| Formula | Space group | System | Theory | Remark | Result |
|---|---|---|---|---|---|
| ordered Sc0.125Al0.875N | No. 8 | Ir_Al defect, an ordered alloy, on the 2a site with 4 N neighbours at a mean 1.91 Å | r2SCAN with HSE06 band edges | - | E_ZPL (electron capture, initial charge +1) 2.87 eV; reorganisation energy λ for electron capture by a centre of charge +1 0.71 eV; mean phonon energy Eph for capture of an electron by the +1 charge state 72 meV; lower-bound estimate of the Huang–Rhys parameter S for electron trapping in charge state +1 9.9; classical CC-diagram barrier to nonradiative electron trapping by a defect of charge +1 1.65 eV; emission linewidth at 300 K for electron capture by the +1 charge state 0.57 eV |
| cubic perovskite TiSrO3 | - | Ce_Sr defect | r2SCAN with HSE06 band edges | not checked against measurements | zero-phonon energy for hole capture at a centre of charge +1 1.93 eV; lattice reorganization energy λ (h⁺ capture, initial q = +1) 0.76 eV; avg. phonon energy (h⁺ capture at q = +1) 60 meV; lower limit of the Huang-Rhys parameter for hole capture at q = +1 12.5; classical barrier for nonradiative hole capture in charge state +1 0.45 eV; spectral width of the emission at T = 300 K (h⁺ capture, initial q = +1) 0.56 eV |
| ordered Ga0.25Al0.75P | No. 215 | As_Ga defect, an ordered alloy | DD-RSH-CAM | - | E_ZPL (electron capture, initial charge +2) 1.42 eV; reorganisation energy λ for electron capture by a centre of charge +2 0.22 eV; mean phonon energy Eph for capture of an electron by the +2 charge state 43 meV; lower-bound estimate of the Huang–Rhys parameter S for electron trapping in charge state +2 5.2; classical CC-diagram barrier to nonradiative electron trapping by a defect of charge +2 1.60 eV; PL peak position for radiative electron capture by the +2 charge state 1.20 eV |
| Al7BN8 | No. 8 | Ag_B defect, an ordered alloy | DD-RSH-CAM | - | E_ZPL (electron capture, initial charge -1) 3.51 eV; reorganisation energy λ for electron capture by a centre of charge -1 0.66 eV; mean phonon energy Eph for capture of an electron by the -1 charge state 79 meV; lower-bound estimate of the Huang–Rhys parameter S for electron trapping in charge state -1 8.4; classical CC-diagram barrier to nonradiative electron trapping by a defect of charge -1 3.08 eV; PL peak position for radiative electron capture by the -1 charge state 2.85 eV |